{"compound": "cubic CsK3Cl4", "space_group": "Pm-3m", "system": "(001)-plane biaxial strain: +1.6%", "method": "CHGNet 0.3.0 (machine-learned potential)", "average volume per atom [Å³/atom]": 36.2}
{"compound": "ferrite (Fe)", "method": "revPBE", "net spin moment [μB per atom]": 2.16, "measured": "saturation moment per atom 2.219 μB (bcc)"}